{"formula": "Ba5SrO2(CO4)2", "sg": "No. 1", "xc": "r2SCAN meta-GGA", "magnetization M [Bohr magnetons per atom]": 0.00}
{"formula": "Li2PdTe", "sg": "No. 194", "xc": "DFT (PBE)", "volume per atom [Å3/atom]": 19.0}
{"formula": "K2PdTe2", "sg": "Cmc21", "xc": "HSE06 hybrid DFT", "calculated E_g (direct) [eV]": 1.90}
{"formula": "MgAl2H8", "sg": "No. 164", "xc": "HSE06 hybrid DFT", "calculated E_gap [eV]": 5.59}